{"compound": "wurtzite aluminium nitride", "system": "Hf-H pair (Hf(Al)–H(i)), charge -1, spin 1/2, about C1 symmetry, nucleus: Al with 4 N at 1.87 to 1.90 Å, 5.38 Å from the atom with the most spin", "method": "HSE06", "²⁷Al quadrupolar coupling constant [MHz]": 2.51, "quadrupole asymmetry parameter": 0.83, "spin-up minus spin-down electron count in the atom's Voronoi cell [electrons]": 0.009, "s-projected spin magnetization within the atom's PAW sphere [electrons]": 0.003, "p contribution to the site's PAW-sphere spin magnetisation [electrons]": 0.003, "integrated d spin density inside the atomic PAW sphere [electrons]": 0.001}
{"compound": "SiI2 on Si-precovered (11.8 nm⁻²), Si-terminated Mo3Si(110)", "system": "slab area 1.35 × 10⁻¹⁴ cm² per cell", "method": "RPBE//rev-vdW-DF2", "remark": "the same calculation in rev-vdW-DF2 missed its lab check on clean surfaces; the surface itself rearranges; an adsorbed state may be short-lived", "ΔE_ads (negative for stable adsorption) [eV]": -1.37, "ΔΔE_ads vs. clean surface (positive = weaker binding) [eV]": 0.45}
{"compound": "β-trisilicon tetranitride", "system": "B-Mg pair (B(Si)–Mg(Si)), ground-state structure at each charge state q", "method": "HSE06", "remark": "the supercell may bias an open shell's anisotropy; not checked against measurements", "ΔE^f (q = -2, E_F = E_v, hydrostatic, ΔV/V_0 = -1.5%) [meV]": 70, "ΔE^f (q = -2, E_F = E_v, hydrostatic, ΔV/V_0 = +1.5%) [meV]": -80, "strain-induced shift in formation energy under -2% in-plane biaxial strain on (001), q = -2, E_F = E_VBM [meV]": 78, "strain-induced shift in formation energy under +2% in-plane biaxial strain on (001), q = -2, E_F = E_VBM [meV]": -220, "strain-induced shift in formation energy for the lowest-energy defect orientation, uniaxial stress along [100], -1% strain, q = -2, E_F = E_VBM [meV]": -35, "strain-induced shift in formation energy for the lowest-energy defect orientation, uniaxial stress along [100], +1% strain, q = -2, E_F = E_VBM [meV]": -78}
{"compound": "hydroxylated α-Al2O3(0001) surface with 5.1 terminal and 5.1 bridging OH groups per nm²", "system": "surface Al atom (bonded to 4 O, and to N of the adsorbate; 1.6 Å below the adsorbate-free surface's top heavy atom) beside intact adsorbed aniline, coverage = 0.73/nm2", "method": "r²SCAN ΔSCF on r²SCAN+rVV10 geometries", "remark": "its calibration, in a metal, may not carry over; at best metastable, as a reacted form is lower; a bond of the surface opens", "Al 2p3/2 core-level binding energy (CLBE, from the surface's pre-adsorption vacuum level, aligned to one measured peak) [eV]": 80.34}